Calculated properties

CeO2SY [P3m1] | r²SCAN | occupation n_5d per Ce atom: 1.3 | centre of gravity of the occupied Ce 5d states with respect to the top of the valence band: -5.16 eV | occupation n_4f per Ce atom: 1.2 | centre of gravity of the occupied Ce 4f states with respect to the top of the valence band: -0.61 eV | occupation n_4d per Y atom: 1.2 | centre of gravity of the occupied Y 4d states with respect to the top of the valence band: -4.99 eV
CuPd3Ti [Cmcm] | r²SCAN | occupation n_3d per Ti atom: 2.7 | mean energy of the filled titanium 3d states measured from the Fermi level: -2.70 eV | occupation n_4d per Pd atom: 9.3 | mean energy of the filled palladium 4d states measured from the Fermi level: -3.36 eV | occupation n_3d per Cu atom: 9.7 | mean energy of the filled copper 3d states measured from the Fermi level: -2.88 eV
G-phase Ge7Ni16Sc6 | r²SCAN | occupation n_4p per Ge atom: 3.4 | mean energy of the filled germanium 4p states measured from the Fermi level: -4.24 eV
As2Br6Cl3Cs3 [P-3m1] | r2SCAN+rVV10 | occupation n_5p per Cs atom: 6.0 | centre of gravity of the occupied Cs 5p states with respect to the top of the valence band: -6.96 eV | occupation n_4s per As atom: 1.9 | centre of gravity of the occupied As 4s states with respect to the top of the valence band: -9.64 eV | occupation n_4p per As atom: 2.4 | occupation n_4p per Br atom: 5.4
AuNpO8Pb2 [C2/m] | r²SCAN | occupation n_6s per Pb atom: 1.2 | mean energy of the filled lead 6s states measured from the Fermi level: -7.42 eV | occupation n_6p per Pb atom: 0.8 | mean energy of the filled lead 6p states measured from the Fermi level: -4.50 eV | occupation n_5d per Au atom: 8.8 | mean energy of the filled gold 5d states measured from the Fermi level: -4.19 eV
Fe2HfTa [Fm-3m] | r²SCAN | occupation n_5d per Hf atom: 3.2 | mean energy of the filled hafnium 5d states measured from the Fermi level: -2.75 eV | occupation n_5d per Ta atom: 4.0 | mean energy of the filled tantalum 5d states measured from the Fermi level: -2.67 eV | occupation n_3d per Fe atom: 6.9 | mean energy of the filled iron 3d states measured from the Fermi level: -2.05 eV
CuGa2MgSr [Imm2] | r²SCAN | occupation n_3d per Cu atom: 9.8 | mean energy of the filled copper 3d states measured from the Fermi level: -3.07 eV | occupation n_4s per Ga atom: 1.4 | mean energy of the filled gallium 4s states measured from the Fermi level: -6.07 eV | occupation n_4p per Ga atom: 2.8 | mean energy of the filled gallium 4p states measured from the Fermi level: -2.22 eV
C10H11BrN4 [P-1] | r2SCAN+rVV10 | occupation n_4p per Br atom: 5.1 | centre of gravity of the occupied Br 4p states with respect to the top of the valence band: -1.72 eV
Sc10Ge3Si3 [P-62m] | r²SCAN | occupation n_3d per Sc atom: 1.8 | mean energy of the filled scandium 3d states measured from the Fermi level: -1.67 eV | occupation n_4s per Ge atom: 1.4 | mean energy of the filled germanium 4s states measured from the Fermi level: -8.68 eV | occupation n_4p per Ge atom: 3.4 | mean energy of the filled germanium 4p states measured from the Fermi level: -2.46 eV
Ba3LaO9Pu2 [P3m1] | r2SCAN+U | occupation n_5p per Ba atom: 5.9 | centre of gravity of the occupied Ba 5p states with respect to the top of the valence band: -12.57 eV | occupation n_5d per La atom: 1.3 | centre of gravity of the occupied La 5d states with respect to the top of the valence band: -3.10 eV | occupation n_4f per La atom: 0.3 | centre of gravity of the occupied La 4f states with respect to the top of the valence band: -2.12 eV
Al8Ir2Zn3 [Cmmm] | r²SCAN | occupation n_5d per Ir atom: 8.3 | mean energy of the filled iridium 5d states measured from the Fermi level: -3.54 eV | occupation n_3d per Zn atom: 9.9 | mean energy of the filled zinc 3d states measured from the Fermi level: -7.83 eV | occupation n_3p per Al atom: 2.3 | mean energy of the filled aluminum 3p states measured from the Fermi level: -3.81 eV
AsCsO4Tl2 [Imm2] | r²SCAN | occupation n_4s per As atom: 0.5 | centre of gravity of the occupied As 4s states with respect to the top of the valence band: -8.09 eV | occupation n_4p per As atom: 1.2 | centre of gravity of the occupied As 4p states with respect to the top of the valence band: -4.43 eV | occupation n_2p per O atom: 5.0 | centre of gravity of the occupied O 2p states with respect to the top of the valence band: -2.27 eV
NaOPaS2 [Cmcm] | r²SCAN | occupation n_3p per S atom: 4.6 | centre of gravity of the occupied S 3p states with respect to the top of the valence band: -2.23 eV
Cu2SiSnY2 [P-6m2] | r²SCAN | occupation n_4d per Y atom: 2.1 | mean energy of the filled yttrium 4d states measured from the Fermi level: -2.61 eV | occupation n_3d per Cu atom: 9.7 | mean energy of the filled copper 3d states measured from the Fermi level: -3.46 eV | occupation n_5s per Sn atom: 1.3 | mean energy of the filled tin 5s states measured from the Fermi level: -8.07 eV
HoPdSn [P-62m] | r²SCAN | occupation n_5d per Ho atom: 2.1 | mean energy of the filled holmium 5d states measured from the Fermi level: -2.50 eV | occupation n_4d per Pd atom: 9.3 | mean energy of the filled palladium 4d states measured from the Fermi level: -3.62 eV | occupation n_5s per Sn atom: 1.3 | mean energy of the filled tin 5s states measured from the Fermi level: -7.83 eV
C14H17NO [P-1] | r2SCAN+rVV10 | occupation n_2p per C atom: 2.9 | centre of gravity of the occupied C 2p states with respect to the top of the valence band: -4.75 eV | occupation n_1s per H atom: 0.7 | centre of gravity of the occupied H 1s states with respect to the top of the valence band: -5.25 eV | occupation n_2p per O atom: 4.5 | centre of gravity of the occupied O 2p states with respect to the top of the valence band: -4.71 eV
CCrNa2O7Si [P21/m] | r2SCAN+U | occupation n_3d per Cr atom: 3.9 | centre of gravity of the occupied Cr 3d states with respect to the top of the valence band: -3.07 eV | occupation n_3p per Si atom: 0.9 | centre of gravity of the occupied Si 3p states with respect to the top of the valence band: -4.51 eV | occupation n_2p per C atom: 1.4 | centre of gravity of the occupied C 2p states with respect to the top of the valence band: -6.22 eV
Rh6BSb2 [C2/m] | r²SCAN | occupation n_4d per Rh atom: 8.4 | mean energy of the filled rhodium 4d states measured from the Fermi level: -2.85 eV | occupation n_2p per B atom: 2.3 | mean energy of the filled boron 2p states measured from the Fermi level: -5.31 eV | occupation n_5s per Sb atom: 1.5 | mean energy of the filled antimony 5s states measured from the Fermi level: -10.75 eV
C16H14ClNO4 [P-1] | r2SCAN+rVV10 | occupation n_2p per N atom: 3.6 | centre of gravity of the occupied N 2p states with respect to the top of the valence band: -5.53 eV | occupation n_3p per Cl atom: 5.0 | centre of gravity of the occupied Cl 3p states with respect to the top of the valence band: -3.05 eV
AlNV3 [Cmcm] | r²SCAN | occupation n_3d per V atom: 3.8 | mean energy of the filled vanadium 3d states measured from the Fermi level: -2.13 eV | occupation n_3p per Al atom: 2.5 | mean energy of the filled aluminum 3p states measured from the Fermi level: -3.04 eV | occupation n_2p per N atom: 4.1 | mean energy of the filled nitrogen 2p states measured from the Fermi level: -6.35 eV
HfSc4Y [Amm2] | r²SCAN | occupation n_4d per Y atom: 2.4 | mean energy of the filled yttrium 4d states measured from the Fermi level: -1.03 eV | occupation n_3d per Sc atom: 1.8 | mean energy of the filled scandium 3d states measured from the Fermi level: -0.88 eV | occupation n_5d per Hf atom: 3.2 | mean energy of the filled hafnium 5d states measured from the Fermi level: -0.99 eV
Ba2Au4SnGe3 [P-4m2] | r²SCAN | occupation n_5p per Sn atom: 2.9 | mean energy of the filled tin 5p states measured from the Fermi level: -3.04 eV | occupation n_4s per Ge atom: 1.7 | mean energy of the filled germanium 4s states measured from the Fermi level: -8.30 eV | occupation n_4p per Ge atom: 3.2 | mean energy of the filled germanium 4p states measured from the Fermi level: -2.92 eV
Cs2F6U [P-3m1] | r2SCAN+U | occupation n_2p per F atom: 5.5 | centre of gravity of the occupied F 2p states with respect to the top of the valence band: -4.98 eV
SrCuGa2Si [Imm2] | r²SCAN | occupation n_3d per Cu atom: 9.7 | mean energy of the filled copper 3d states measured from the Fermi level: -3.29 eV | occupation n_4s per Ga atom: 1.1 | mean energy of the filled gallium 4s states measured from the Fermi level: -7.09 eV | occupation n_4p per Ga atom: 2.5 | mean energy of the filled gallium 4p states measured from the Fermi level: -3.46 eV
B2Fe5MnW2 [P4/mbm] | r²SCAN | occupation n_5d per W atom: 4.9 | mean energy of the filled tungsten 5d states measured from the Fermi level: -3.39 eV | occupation n_3d per Mn atom: 5.8 | mean energy of the filled manganese 3d states measured from the Fermi level: -2.20 eV | occupation n_3d per Fe atom: 6.8 | mean energy of the filled iron 3d states measured from the Fermi level: -2.46 eV
TiMo2GaC2 [P63/mmc] | r²SCAN | occupation n_3d per Ti atom: 2.8 | mean energy of the filled titanium 3d states measured from the Fermi level: -3.86 eV | occupation n_4d per Mo atom: 5.1 | mean energy of the filled molybdenum 4d states measured from the Fermi level: -3.42 eV | occupation n_4s per Ga atom: 1.1 | mean energy of the filled gallium 4s states measured from the Fermi level: -6.99 eV
MnSiTa [P-62m] | r²SCAN | occupation n_5d per Ta atom: 4.2 | mean energy of the filled tantalum 5d states measured from the Fermi level: -2.70 eV | occupation n_3d per Mn atom: 5.8 | mean energy of the filled manganese 3d states measured from the Fermi level: -2.31 eV | occupation n_3p per Si atom: 3.1 | mean energy of the filled silicon 3p states measured from the Fermi level: -3.98 eV
CrGeHf [Pnma] | r²SCAN | occupation n_4p per Ge atom: 3.2 | mean energy of the filled germanium 4p states measured from the Fermi level: -3.36 eV
Ca2Pd3CuAs4 [P-4m2] | r²SCAN | occupation n_4d per Pd atom: 9.3 | mean energy of the filled palladium 4d states measured from the Fermi level: -3.63 eV | occupation n_3d per Cu atom: 9.8 | mean energy of the filled copper 3d states measured from the Fermi level: -2.97 eV | occupation n_4s per As atom: 1.7 | mean energy of the filled arsenic 4s states measured from the Fermi level: -11.32 eV
CGaTi2 [R-3m] | r²SCAN | occupation n_2p per C atom: 3.4 | mean energy of the filled carbon 2p states measured from the Fermi level: -3.56 eV
Co4InO8 [C2/m] | r2SCAN+U | occupation n_3d per Co atom: 7.1 | centre of gravity of the occupied Co 3d states with respect to the top of the valence band: -2.74 eV | occupation n_5s per In atom: 0.6 | centre of gravity of the occupied In 5s states with respect to the top of the valence band: -5.57 eV | occupation n_5p per In atom: 0.6 | centre of gravity of the occupied In 5p states with respect to the top of the valence band: -4.83 eV
Ag2Al9La3 [Immm] | r²SCAN | occupation n_5d per La atom: 2.4 | mean energy of the filled lanthanum 5d states measured from the Fermi level: -2.17 eV | occupation n_4f per La atom: 0.1 | mean energy of the filled lanthanum 4f states measured from the Fermi level: -1.73 eV | occupation n_4d per Ag atom: 9.7 | mean energy of the filled silver 4d states measured from the Fermi level: -5.73 eV